[HSE06] C₁₄H₁₄BrNO₅ in P2₁: calculated min. direct gap = 2.92 eV, calculated Eg (with SOC) = 2.92 eV
[HSE06] CuCdRhF6 in P42nm: calculated min. direct gap = 1.58 eV, calculated Eg (with SOC) = 1.52 eV
[r²SCAN+rVV10] CuC₁₀N₂H₈Cl₄ in P1̄: calculated min. direct gap = 1.60 eV
[HSE06] cesium rhodium sulfide (CsRh₅S₈) in C2/m: calculated min. direct gap = 1.74 eV, calculated Eg (with SOC) = 1.39 eV
[HSE06] C6H13NO4 in P2/c: calculated min. direct gap = 5.07 eV, calculated Eg (with SOC) = 4.96 eV
[HSE06] Ge₅Si₁₁ in Cm: calculated min. direct gap = 1.12 eV, calculated Eg (with SOC) = 1.02 eV
[HSE06] titanium selenide (Ti₃Se₄) in C2/m: calculated min. direct gap = 0.50 eV
[HSE06] thallium silver tantalum sulfide (Tl₂AgTaS₄) in P2₁/c: calculated min. direct gap = 2.82 eV, calculated Eg (with SOC) = 2.74 eV, calculated smallest same-k valence-to-conduction gap with SOC = 2.76 eV
[HSE06] Na3DyTm2S6 in C2/m (remark: 4f levels left out): calculated min. direct gap = 3.66 eV
[HSE06] magnesium tantalum nitride (Mg₂TaN₃) in Cmc2₁: calculated min. direct gap = 4.33 eV, calculated Eg (with SOC) = 4.14 eV, calculated smallest same-k valence-to-conduction gap with SOC = 4.30 eV
[HSE06] barium gadolinium cobalt oxide (Ba₅Gd₈Co₄O₂₁) in I4/m: calculated min. direct gap = 3.74 eV
[HSE06] erbium gallium garnet (Er₃Ga₅O₁₂) (remark: 4f levels left out): calculated min. direct gap = 5.32 eV